DFT results

Within r²SCAN+D3(BJ), C4H5N3Te (P-1) (remark: doubtful) is found to have a hole mass (harmonic mean over directions) of 2.472 m_e. Within r2SCAN, SnGa4S7 (Pc) is found to have a hole mass (harmonic mean over directions) of 1.456 m_e. Within PBEsol, Li3SbO4 (I4/mmm) is found to have a hole mass (harmonic mean over directions) of 1.205 m_e. Within WC, Ba2AsTaO6 (Fm-3m) is found to have a hole mass (harmonic mean over directions) of 0.333 m_e. Within r2SCAN, Ga2Sb2Te5Se (P1) (remark: doubtful) is found to have a hole mass (harmonic mean over directions) of 0.479 m_e. ordered Na0.8Li0.2I (R-3m) was studied in PBEsol, where its hole mass (harmonic mean over directions) equals 0.816 m_e. C4H4O2 (P21) (at 1 GPa) was studied in LDA (remark: doubtful), where its hole mass (harmonic mean over directions) equals 2.658 m_e. C2H4N4 (P21/c) (at 1.5 GPa) was studied in LDA (remark: doubtful), where its hole mass (harmonic mean over directions) equals 8.747 m_e. Au2Ga2S3Te (C2) was studied in LDA (remark: doubtful), where its hole mass (harmonic mean over directions) equals 0.466 m_e. C13H10N4Se5 (C2) was studied in rVV10 (remark: doubtful: the cells may differ in a second way, such as a distortion that only some of them made, so their differences needn't come from the stated change), where its hole mass (harmonic mean over directions) equals 1.115 m_e. Within r2SCAN, Cu2ZnTiS4 (I-4) (remark: doubtful) is found to have a hole mass (harmonic mean over directions) of 1.225 m_e. Within rVV10, dolomite CaMgC2O6 (remark: doubtful) is found to have a hole mass (harmonic mean over directions) of 3.991 m_e. C18H16Cl2N4Pd (P-1) (at 2 GPa) was studied in HSE06+D3 (remark: doubtful), where its hole mass (harmonic mean over directions) equals 2.038 m_e. As measured, BiFeO3 (R3c) has an ordered moment of 3.75 μB (R3c, for Fe). rhombohedral BiFeO3 was studied in PBEsol, where its hole mass (harmonic mean over directions) equals 2.932 m_e and its largest spin moment on one atom equals 3.521 μB. Within LDA, ordered Cs1.5Rb0.5Se (Fmmm) (remark: doubtful) is found to have a hole mass (harmonic mean over directions) of 2.579 m_e. beta-tridymite SiO2 (P63/mmc) (+3.6% shear strain between [1-100] and [0001]) was studied in LMBJ (remark: doubtful), where its hole mass (harmonic mean over directions) equals 1.947 m_e. Within r2SCAN, TiSSe (I212121) (uniaxial [010] strain of +2%) is found to have a hole mass (harmonic mean over directions) of 1.024 m_e, an energy relative to the unstrained cell of 0.323 meV/atom and a uniaxial stress, positive in tension of 0.296 GPa. Within r2SCAN, Tl2LiAlH6 (Fm-3m) is found to have a hole mass (harmonic mean over directions) of 0.434 m_e and a median energy of the optical transitions of 5.255 eV. Within r2SCAN, CuGaOS (P21/c) (remark: doubtful) is found to have a hole mass (harmonic mean over directions) of 0.696 m_e. K2PdF6 (Fm-3m) was studied in PBEsol (remark: doubtful), where its hole mass (harmonic mean over directions) equals 4.923 m_e. Within WC, perovskite KTaO3 (+2% isotropic strain within the (110) plane) (remark: doubtful) is found to have a hole mass (harmonic mean over directions) of 1.490 m_e. Sr3Al2O6 (I4/mmm) (-2.4% biaxial strain in the (100) plane) was studied in LDA, where its hole mass (harmonic mean over directions) equals 1.058 m_e. C6H6N2O2S (P-1) was studied in r²SCAN+D3(BJ) (remark: doubtful), where its hole mass (harmonic mean over directions) equals 5.884 m_e. Within rev-vdW-DF2, SO2Cl2 (Fdd2) (at 4 GPa) (remark: doubtful: it relaxed to a cell whose proportions differ from the given one's by over 8%) is found to have a hole mass (harmonic mean over directions) of 2.304 m_e.